Task: estimate the r²SCAN+rVV10 result for ordered InSe0.75S0.25 (P3m1, trigonal).
Answer: electron band mass 0.12 m0

Task: estimate the GGA-PBE result for Tb4NiGa6Ge6 (Im-3m, cubic).
Answer: volume per atom 19.2 Å^3/atom

Task: estimate the SevenNet-0 (machine-learned potential) result for Mn3CuZn4 (Im-3m) (-3% biaxial strain in the (111) plane).
Answer: volume per atom 13.2 Å^3/atom

Task: estimate the r²SCAN result for Hf2Cd (I4/mmm, tetragonal).
Answer: average DOS within approximately ±0.2 eV of the Fermi level 0.600 states/eV per atom and average Fermi velocity 3.554 10⁵ m/s

Q: What does LDA give for laffittite (AgHgAsS3) (remark: doubtful)?
A: The reciprocal of the direction-averaged inverse hole effective mass is 0.670 m0.

Task: estimate the SevenNet-0 (machine-learned potential) result for Fe6SnGe2Si3 (P3m1, trigonal) (+3.6% uniaxial strain along [0001]).
Answer: energy relative to the unstrained structure 8.518 meV/atom and uniaxial stress (+ tensile, − compressive) 5.770 GPa

Task: estimate the GGA-PBE result for Pt3Ni4 (Cm, monoclinic) (spins alternating (010) planes).
Answer: magnetic moment per atom 0.00 μB/atom

Task: estimate the r²SCAN result for CoPtNiSi6 (P3m1).
Answer: formation energy from the elements -0.41 eV/atom

Q: What does r²SCAN+rVV10 give for L12 AlNi3 (remark: doubtful: it includes the strain energy of another functional's geometry)?
A: The formation energy from the elements is -0.43 eV/atom.
In experiments on AlNi3 (Pm-3m), the formation enthalpy is -36.6 kcal/mol (L1_2).

Q: What does SevenNet-l3i5 (machine-learned potential) give for D022 VNi3?
A: The formation energy from the elements is -0.26 eV/atom.

Task: estimate the SCAN result for β-BiI (remark: doubtful: it includes the strain energy of another functional's geometry).
Answer: formation energy from the elements -0.38 eV/atom
In the lab, BiI (C2/m) shows a formation enthalpy of -13.33 kcal/mol (298 K).

Q: What does r²SCAN give for TaNb5C2N4 (C2/m, monoclinic)?
A: The shortest C–neighbor distance in the first coordination shell is 2.160 Å and the longest C–neighbour distance in the first coordination sphere is 2.186 Å.